DFT results

1. rock-salt CsCl (Fm-3m), at 3 GPa: DFT (PBEsol) mean electronic relative permittivity 2.721, long-wavelength refractive index (mean over directions) 1.649, birefringence (extraordinary less ordinary index) 0.000 [experiment: CsCl (Fm-3m) at ambient pressure: refractive index = 1.534 (at 589 nm, 6-coordinate polymorph); CsCl (Pm-3m) at ambient pressure: electronic permittivity = 2.6 (square of refractive index)]